Simulation summary

| compound | symmetry | method | result |
|---|---|---|---|
| Ba₈Pd₃Pt | R3̄m, No. 166 | r2SCAN+rVV10 | λ at the reflectance dip 420 nm; reflectance at the dip 26 % |
| CoNi₄Ir | P1̄, No. 2 | r2SCAN | heat of formation 0.00 eV per atom |
| PbCu₄(AsO₄)₃ | P1̄, No. 2 | r2SCAN | d ln μ/d ln V of the magnetic moment μ 0.13; bulk modulus 76.0 GPa |
| Ta6FeRu5 | Immm | r2SCAN | Ta 5d orbital occupancy per atom 3.8; centroid of the occupied Ta 5d PDOS (EF = 0) -3.49 eV; Fe 3d orbital occupancy per atom 6.8; centroid of the occupied Fe 3d PDOS (EF = 0) -2.61 eV; Ru 4d orbital occupancy per atom 7.3; centroid of the occupied Ru 4d PDOS (EF = 0) -3.68 eV |
| SrAl₃AmO₇ | Cmm2, No. 35 | r2SCAN | unsigned on-site spin magnetic moment (Am, w/ SOC) 5.25 μB |
| CsCuHfTe₂S | Cmcm, No. 63 | r2SCAN+rVV10 | occupied Te 5s band center relative to the valence band maximum -11.45 eV; Te 5p orbital occupancy per atom 4.7; occupied Te 5p band center relative to the valence band maximum -2.84 eV; S 3p orbital occupancy per atom 4.9; occupied S 3p band center relative to the valence band maximum -3.92 eV |
| SrReH₉ | P6₃/mmc, No. 194 | r2SCAN shifted to the HSE06 gap | photon energy at which the direct absorption coefficient reaches 1 μm⁻¹ 5.57 eV; computed blueshift of the absorption onset from the bandgap 0.71 eV; photon energy at which the direct absorption coefficient reaches 10 μm⁻¹ 5.97 eV; direct-transition absorption coefficient α(589 nm) 0.00 per μm; ideal PCE at 0.5 μm absorber thickness (direct transitions only) 0.0 % |
| LiSnF₅ | C2/c, No. 15 | r2SCAN | average electron effective mass 0.83 m_0 |